TiSSe, 2D slab by DFT (LDA) -> average nearest-neighbor distance ⟨dNN⟩ 2.421 Å, thickness t measured between outermost atomic centres 2.962 Å, a 3.373 Å, mean Ti-site bond distance (CN = 6) 2.449 Å
ordered CdS₀.₂Se₀.₈ (#160), biaxially strained by +3% in the (001) plane, cell otherwise fixed by DFT (PBEsol) -> average nearest-neighbor distance ⟨dNN⟩ 2.647 Å, shortest S nearest-neighbour distance 2.561 Å, longest S–X distance (X = first-shell neighbor) 2.637 Å
AgCu2Al3O6 (C2/m), -1.5% biaxial strain in the (001) plane, other dimensions held by DFT (PBEsol) -> average nearest-neighbor distance ⟨dNN⟩ 1.870 Å, shortest Al nearest-neighbour distance 1.855 Å, longest Al–X distance (X = first-shell neighbor) 1.938 Å
ordered Nb₀.₂₅Ta₀.₇₅Ge (#47), lattice parameters set to NbTa₃Si₄ values by DFT (PBE) -> average nearest-neighbor distance ⟨dNN⟩ 2.595 Å, mean Ge-site bond distance (CN = 4) 2.596 Å
BiVO4 (P-4m2), on the lattice of BiSbO4 by DFT (PBE) -> average nearest-neighbor distance ⟨dNN⟩ 2.095 Å, mean V-site bond distance (CN = 4) 1.977 Å
Pd₂TeSeS₂, 2D slab, ε_biax = +2% in plane by DFT (PBE) -> average nearest-neighbor distance ⟨dNN⟩ 2.363 Å, thickness t measured between outermost atomic centres 1.493 Å, shortest Se nearest-neighbour distance 2.309 Å, longest Se–X distance (X = first-shell neighbor) 2.486 Å
SnGe3S4 (C2/m), on the lattice of SnGe3Se4 by DFT (r2SCAN) -> average nearest-neighbor distance ⟨dNN⟩ 2.570 Å, mean S-site bond distance (CN = 6) 2.874 Å
TiAlSnLaO₆ (#216), -3.6% [001] uniaxial strain, lateral dimensions fixed by DFT (PBEsol) -> average nearest-neighbor distance ⟨dNN⟩ 2.026 Å, shortest Sn nearest-neighbour distance 2.667 Å, longest Sn–X distance (X = first-shell neighbor) 2.715 Å
sodium titanium tungsten oxide Na₂TiWO₆ (#146), -1.5% [112̄0] uniaxial strain, lateral dimensions fixed by DFT (PBE) -> average nearest-neighbor distance ⟨dNN⟩ 1.964 Å, shortest O nearest-neighbour distance 1.847 Å, longest O–X distance (X = first-shell neighbor) 2.047 Å
niobium tungsten carbide Nb₄WC₅ (#166), lattice parameters set to Zr₄WC₅ values by DFT (PBEsol) -> average nearest-neighbor distance ⟨dNN⟩ 2.285 Å, mean Nb-site bond distance (CN = 6) 2.310 Å
copper gallium fluoride CuGaF₄ (#65) by DFT (PBEsol) (remark: doubtful) -> average nearest-neighbor distance ⟨dNN⟩ 1.970 Å, a 6.730 Å, mean Ga-site bond distance (CN = 6) 1.962 Å
CoFe intermetallic (#65), +1% [001] uniaxial strain, lateral dimensions fixed by DFT (PBEsol) -> average nearest-neighbor distance ⟨dNN⟩ 2.425 Å, shortest Fe nearest-neighbour distance 2.425 Å, longest Fe–X distance (X = first-shell neighbor) 2.426 Å
Mg2PI (R3m), on the lattice of Mg2AsI by PBE+D3(BJ) -> average nearest-neighbor distance ⟨dNN⟩ 2.564 Å, mean P-site bond distance (CN = 4) 2.507 Å
lanthanum titanium niobium oxide LaTi₂NbO₇ (#63), lattice parameters set to LaY₂NbO₇ values by DFT (PBE) -> average nearest-neighbor distance ⟨dNN⟩ 1.996 Å, mean Ti-site bond distance (CN = 7) 2.390 Å
titanium vanadium oxide TiVO₄ (#7), shear strain of +2.25% between the [001] and [010] directions by DFT (PBEsol) -> average nearest-neighbor distance ⟨dNN⟩ 1.853 Å, shortest Ti nearest-neighbour distance 1.836 Å, longest Ti–X distance (X = first-shell neighbor) 2.156 Å
ordered Mg₀.₅Zn₀.₅S₅ (#12), lattice parameters set to MgCdS₁₀ values by PBE+D3(BJ) -> average nearest-neighbor distance ⟨dNN⟩ 2.134 Å, mean Zn-site bond distance (CN = 6) 2.596 Å
lead titanium nitride PbTiN₂ (#129), biaxially strained by -3.6% in the (100) plane, cell otherwise fixed by DFT (r2SCAN) -> average nearest-neighbor distance ⟨dNN⟩ 2.005 Å, shortest Pb nearest-neighbour distance 2.316 Å, longest Pb–X distance (X = first-shell neighbor) 2.316 Å
Hf₂Au intermetallic (#139), -2.25% [100] uniaxial strain, lateral dimensions fixed by DFT (PBEsol) -> average nearest-neighbor distance ⟨dNN⟩ 2.926 Å, shortest Au nearest-neighbour distance 2.926 Å, longest Au–X distance (X = first-shell neighbor) 3.214 Å
Ca₂GaPb intermetallic (#38), lattice parameters set to Ca₂GaSn values by DFT (PBEsol) -> average nearest-neighbor distance ⟨dNN⟩ 2.981 Å, mean Pb-site bond distance (CN = 2) 2.800 Å
WGeSi (#12), biaxially strained by +2.4% in the (010) plane, cell otherwise fixed by DFT (r2SCAN) -> average nearest-neighbor distance ⟨dNN⟩ 2.647 Å, shortest Ge nearest-neighbour distance 2.658 Å, longest Ge–X distance (X = first-shell neighbor) 2.873 Å
In4SeS3 (P1), +1.5% biaxial strain in the (001) plane, other dimensions held by r²SCAN+D3(BJ) -> average nearest-neighbor distance ⟨dNN⟩ 2.573 Å, shortest Se nearest-neighbour distance 2.662 Å, longest Se–X distance (X = first-shell neighbor) 2.699 Å
titanium rhenium molybdenum sulfide Ti₂ReMoS₈ (#156), shear strain of +2.25% between the [112̄0] and [11̄00] directions by PBE+D3(BJ) -> average nearest-neighbor distance ⟨dNN⟩ 2.398 Å, shortest Mo nearest-neighbour distance 2.407 Å, longest Mo–X distance (X = first-shell neighbor) 2.432 Å
Bi2RuFeO6 (R3), +4.5% shear strain between [1-100] and [0001] by DFT (PBEsol) -> average nearest-neighbor distance ⟨dNN⟩ 2.062 Å, shortest Fe nearest-neighbour distance 1.953 Å, longest Fe–X distance (X = first-shell neighbor) 2.186 Å
MoW₃S₄Te₄ (#6), +3% [010] uniaxial strain, lateral dimensions fixed by r²SCAN+D3(BJ) -> average nearest-neighbor distance ⟨dNN⟩ 2.555 Å, shortest Te nearest-neighbour distance 2.699 Å, longest Te–X distance (X = first-shell neighbor) 2.776 Å
PdPtNi2 (Cmmm), on the lattice of FePtNi2 by DFT (PBEsol) -> average nearest-neighbor distance ⟨dNN⟩ 2.561 Å, mean Pd-site bond distance (CN = 12) 2.570 Å
ordered In₀.₅Al₀.₅P (#160), lattice parameters set to GaAlP₂ values by DFT (PBEsol) -> average nearest-neighbor distance ⟨dNN⟩ 2.319 Å, mean In-site bond distance (CN = 4) 2.422 Å
Ru5GeSi4 (R-3m), +2.4% shear strain between [1-100] and [11-20] by DFT (r2SCAN) -> average nearest-neighbor distance ⟨dNN⟩ 2.507 Å, shortest Ge nearest-neighbour distance 2.536 Å, longest Ge–X distance (X = first-shell neighbor) 2.588 Å
NbC (P-6m2), on the lattice of NbN by DFT (PBEsol) -> average nearest-neighbor distance ⟨dNN⟩ 2.216 Å, mean C-site bond distance (CN = 6) 2.216 Å
manganese(IV) oxide (MnO₂) (#136), lattice parameters set to PtO₂ values by DFT (PBEsol) -> average nearest-neighbor distance ⟨dNN⟩ 1.975 Å, mean Mn-site bond distance (CN = 6) 1.998 Å
cobalt nickel silicide Co₂NiSi₆ (#164), biaxially strained by -1.5% in the (0001) plane, cell otherwise fixed by DFT (PBEsol) -> average nearest-neighbor distance ⟨dNN⟩ 2.268 Å, shortest Ni nearest-neighbour distance 2.290 Å, longest Ni–X distance (X = first-shell neighbor) 2.347 Å
rhombohedral LaAlO3 (R-3c), +2.4% uniaxial strain along [1-100], other dimensions held by DFT (LDA) -> average nearest-neighbor distance ⟨dNN⟩ 2.014 Å, shortest La nearest-neighbour distance 2.482 Å, longest La–X distance (X = first-shell neighbor) 2.925 Å
zirconium tin sulfide ZrSn₃S₈ (#166), +1.6% [0001] uniaxial strain, lateral dimensions fixed by DFT (PBE) -> average nearest-neighbor distance ⟨dNN⟩ 2.606 Å, shortest S nearest-neighbour distance 2.597 Å, longest S–X distance (X = first-shell neighbor) 2.612 Å